First-principles data

With rigid-ion Morse (force field), we obtain for tetragonal CaZn4O5 (I4/mmm, No. 139) an elastic tensor component C44 of 83.12 GPa, a Hill-averaged Poisson ratio of 0.255, a polycrystalline longitudinal elastic wave velocity vl of 6.617 km s⁻¹, a polycrystalline transverse sound velocity of 3.796 km s⁻¹ and a θD from elastic constants of 577.5 K.

Calculations on trigonal Ga4Te3Se (P3m1, No. 156) with rVV10 yield an elastic tensor component C44 of 7.83 GPa and a Hill-averaged Poisson ratio of 0.272.

Calculations on hexagonal Pd5Ga (P-62m, No. 189) with PBEsol yield an elastic tensor component C44 of 35.01 GPa, an isotropically averaged Drude plasma energy of 4.325 eV, an in-plane Drude plasma frequency of 4.450 eV, a Drude plasma frequency for light polarized along c of 4.062 eV, a bulk resistivity × MFP, directional mean of 10.94 10⁻¹⁶ Ω m² and a basal-plane resistivity scaling figure of merit (ρ0λ) of 9.722 10⁻¹⁶ Ω m².

With SevenNet-l3i5 (machine-learned potential), we obtain for rhombohedral V2WTa2 (R-3m, No. 166) an elastic tensor component C44 of 44.80 GPa, a Hill-averaged Poisson ratio of 0.409, a polycrystalline longitudinal elastic wave velocity vl of 4.554 km s⁻¹, a polycrystalline transverse sound velocity of 1.788 km s⁻¹ and a θD from elastic constants of 240.5 K.

Calculations on rhombohedral TaWVC3 (R3, No. 146) with PET-OMAD-S (machine-learned potential) yield an elastic tensor component C44 of 158.9 GPa, a Hill-averaged Poisson ratio of 0.257, a polycrystalline longitudinal elastic wave velocity vl of 6.643 km s⁻¹, a polycrystalline transverse sound velocity of 3.801 km s⁻¹ and a θD from elastic constants of 579.2 K.

Calculations on tetragonal ScZr2Al (P4/mmm, No. 123) with PET-OMAD-S (machine-learned potential) yield an elastic tensor component C44 of 57.34 GPa, a Hill-averaged Poisson ratio of 0.309, a polycrystalline longitudinal elastic wave velocity vl of 5.050 km s⁻¹, a polycrystalline transverse sound velocity of 2.656 km s⁻¹ and a θD from elastic constants of 321.4 K.

With PET-OMat-S (machine-learned potential), we obtain for trigonal PbZnSSe (P3m1, No. 156) an elastic tensor component C44 of 21.06 GPa, a Hill-averaged Poisson ratio of 0.304, a polycrystalline longitudinal elastic wave velocity vl of 3.427 km s⁻¹, a polycrystalline transverse sound velocity of 1.818 km s⁻¹ and a θD from elastic constants of 203.6 K.

With SevenNet-0 (machine-learned potential), we obtain for trigonal GaB2P3 (P3m1, No. 156) an elastic tensor component C44 of 43.51 GPa, a Hill-averaged Poisson ratio of 0.326, an empirically estimated Vickers hardness of 7.075 GPa, a polycrystalline longitudinal elastic wave velocity vl of 7.101 km s⁻¹, a polycrystalline transverse sound velocity of 3.605 km s⁻¹ and a θD from elastic constants of 497.4 K.